According to PBE, tetragonal RuMn$_3$N (space group P$\bar{4}$m2) has a volume of 11.3 Å³/atom.

At the HSE06 level, orthorhombic InSr$_2$RbBr$_6$ (space group Pmn2$_1$) shows a computed band gap of 4.35 eV.

At the r2SCAN level, cubic PtLi$_2$ (space group Fm$\bar{3}$m) shows a density of 6.79 g/cm³, an energy above competing phases of 328 meV/atom and a cohesive energy of 3.17 eV/atom.

At the HSE06 level, cubic BeRbF$_3$ (space group Pm$\bar{3}$m) shows a computed band gap of 9.56 eV.